According to r²SCAN+rVV10, tetragonal La<sub>2</sub>NiRhBi<sub>4</sub> (P-4m2) has a spectral width of the indefinite-permittivity range of 0.00 eV and an average interband dielectric loss factor ε″ over the 800–2500 nm band of 36. At the r²SCAN level, orthorhombic ScTi<sub>5</sub>Fe<sub>6</sub> (Immm) shows a ħω_p of 4.06 eV, an rms band velocity at the Fermi level of 6.44 ×10⁵ m/s, a figure of merit ρ<sub>0λ</sub> of 19.6 ×10⁻¹⁶ Ω m², a smallest intraband plasma frequency of 3.78 eV, a Drude plasma energy (maximum over directions) of 4.20 eV and a ρλ product along the best axis of 18.3 ×10⁻¹⁶ Ω m². According to r²SCAN, tetragonal Sc<sub>2</sub>MgRu (P4/mmm) has a magnitude of e²qQ/h at the Mg site of 0.421 MHz, a highest zero-field quadrupole resonance frequency of the Mg nuclei of 0.126 MHz, a Ru-site V<sub>zz</sub> of 5.59 ×10²¹ V/m², a Ru quadrupolar asymmetry parameter η<sub>Q</sub> of 0.00, a magnitude of e²qQ/h at the Ru site of 62.2 MHz and a highest zero-field quadrupole resonance frequency of the Ru nuclei of 18.7 MHz. According to r²SCAN, tetragonal NbNi<sub>14</sub>In (P4/mmm) has a total magnetic moment per atom of 0.00 μB per atom. According to r²SCAN+rVV10, rhombohedral FrIBr<sub>2</sub> (R-3m) has a hole effective mass m<sub>h</sub>* in the (001) plane of 2.3 mₑ and a hole eff. mass (c direction) of 0.95 mₑ. According to r²SCAN+U, CuMn4O8 (C2/m) has a Cu magnetic moment of -0.62 μ_B. At the r²SCAN level, BaNiAgP (P4/nmm) shows a bare intraband plasma frequency ħω_p of 4.20 eV, a minimum unscreened ħω_p over polarizations of 1.69 eV, a ħω of the lowest plasmon of 10.60 eV, a LSPR quality factor −ε′/ε″ (λ = 633 nm) of 0.14, a solar absorptivity of the opaque material of 45 % and a luminous transmittance of a 10 nm thick film of 43 %. At the r²SCAN level, rhombohedral Sc<sub>4</sub>OsCu<sub>2</sub>Ga (R-3m) shows a bare intraband plasma frequency ħω_p of 3.94 eV, a minimum unscreened ħω_p over polarizations of 3.52 eV, a ħω of the lowest plasmon of 13.57 eV, a solar absorptivity of the opaque material of 46 %, a luminous transmittance of a 10 nm thick film of 31 % and a spectral width of the indefinite-permittivity range of 0.00 eV.